Calculations on Fe1 Hf3 Mn2 (space group P4/mmm, #123) with r2SCAN meta-GGA yield an avg. Bader charge (Hf) of 1.02 e, an avg. Bader charge (Mn) of -0.89 e and an avg. Bader charge (Fe) of -1.29 e.
Calculations on C5H5ClCuN2O3 (space group C2/c, #15) with r2SCAN+rVV10 yield a magnitude of the Cl quadrupole coupling constant of 27.9 MHz and a Cl NQR frequency ν_NQR (highest line) of 14.1 MHz.
With r2SCAN meta-GGA, we obtain for Ir2 Ni1 Sc4 Zn1 (space group R-3m, #166) a mean Sc Bader volume of 10.3 Å^3, a mean Ni Bader volume of 18.2 Å^3, a mean Ir Bader volume of 28.3 Å^3 and a mean Zn Bader volume of 17.9 Å^3.
With r2SCAN+rVV10, we obtain for Ga1 S1 (space group P-6m2, #187) a ratio of bulk modulus to shear modulus of 1.58, a longitudinal sound velocity vL of 4.11 km/s, a shear sound velocity of 2.41 km/s, an average sound velocity of 2.67 km/s, a Debye characteristic temperature of 286 K and a minimum lattice thermal conductivity of 0.64 W/mK. As measured, Ga1 S1 (hexagonal, P63/mmc) has a Debye temperature of 215 K.